DFT results

PET-OMat-S (machine-learned potential) gives tetragonal Al2Co3Mo [P4/mmm] a bulk modulus B_0 of 198 GPa.

DFT (PBEsol) gives YLu2Sc3Pd6 [Immm] a bulk modulus B_0 of 115 GPa.

DFT (PBEsol) gives cubic Ga4Mn3YO12 [Im-3] (remark: not the ground state) a bulk modulus B_0 of 212 GPa.

PET-MAD-S 1.6 (machine-learned potential) predicts that Na2AgCl3 [Immm] has a bulk modulus B_0 of 35 GPa.

SevenNet-0 (machine-learned potential) gives triclinic IrCs4S2O2 [P-1] a bulk modulus B_0 of 19 GPa.

PET-MAD-S 1.6 (machine-learned potential) predicts that tetragonal GaZn2AgS4 [I-42m] has a bulk modulus B_0 of 69 GPa.

DFT (PBEsol) predicts that rhombohedral GaRh2Sc4 [R-3m] has a bulk modulus B_0 of 106 GPa.

r2SCAN meta-GGA predicts that monoclinic GaAl2WHf2 [C2/m] has a bulk modulus B_0 of 156 GPa.

r2SCAN meta-GGA predicts that monoclinic WV2 [C2/m] has a bulk modulus B_0 of 234 GPa.

PET-OMat-S (machine-learned potential) gives tetragonal Co3Ir2 [I4/mmm] a bulk modulus B_0 of 223 GPa.

DFT (PBEsol) predicts that trigonal InHgCsCl6 [P312] has a bulk modulus B_0 of 16 GPa.

PET-OMat-S (machine-learned potential) gives tetragonal IrFeLaSi2 [I-4m2] a bulk modulus B_0 of 124 GPa.

HSE06 hybrid DFT gives TaNb7P8 [Cmm2] a bulk modulus B_0 of 211 GPa.

DFT (PBEsol) predicts that tetragonal AuPdZr4 [P4/mmm] has a bulk modulus B_0 of 134 GPa.

PET-OMat-S (machine-learned potential) predicts that Ca6NiAs2 [P-62m] has a bulk modulus B_0 of 38 GPa.

PET-OMat-S+D3(BJ) (machine-learned potential) predicts that rhombohedral Na2TeI6 [R-3] has a bulk modulus B_0 of 12 GPa.

PET-OMAD-S (machine-learned potential) gives hexagonal AlGaSc4N2 [P-6m2] a bulk modulus B_0 of 103 GPa.

DFT (PBEsol) predicts that monoclinic CrCa2SbO6 [P2_1/c] has a bulk modulus B_0 of 171 GPa.

MACE-MPA-0 (machine-learned potential) predicts that tetragonal RhCrHf2 [P4/mmm] has a bulk modulus B_0 of 149 GPa.

DFT (PBEsol) gives hexagonal Yb5Si3 [P6_3/mcm] a bulk modulus B_0 of 52 GPa.

r2SCAN meta-GGA predicts that orthorhombic Bi2GaAlO8 [Immm] has a bulk modulus B_0 of 186 GPa.

r2SCAN meta-GGA predicts that monoclinic Sn2Ag3Au4 [C2/m] has a bulk modulus B_0 of 101 GPa.

PET-OMAD-S (machine-learned potential) gives Sc3Ir2Zn [P4/mmm] a bulk modulus B_0 of 124 GPa.

DFT (PBEsol) gives BaCoF6 [R-3m] (remark: doubtful) a bulk modulus B_0 of 57 GPa.

EAM (force field) gives rhombohedral NiPt2Co5 [R3m] a bulk modulus B_0 of 186 GPa.

MACE-MPA-0 (machine-learned potential) predicts that monoclinic PbSn3ZnNi2 [Cm] has a bulk modulus B_0 of 66 GPa.

DFT (PBEsol) predicts that orthorhombic Cu2GeSSe2 [Imm2] has a bulk modulus B_0 of 75 GPa.

PET-OMat-S (machine-learned potential) gives SrNi2Sb2 [P4/nmm] a bulk modulus B_0 of 76 GPa.

HSE06 hybrid DFT gives Ba2SrCaS4 [Cmmm] a bulk modulus B_0 of 48 GPa.

rigid-ion Morse (force field) predicts that orthorhombic SnTiZr2O8 [Pmma] has a bulk modulus B_0 of 243 GPa.

MACE-MPA-0 (machine-learned potential) gives La2AuGe [P4/mmm] a bulk modulus B_0 of 62 GPa.

PET-OMat-S (machine-learned potential) predicts that rhombohedral Fe9Zr2Hf [R-3m] has a bulk modulus B_0 of 124 GPa.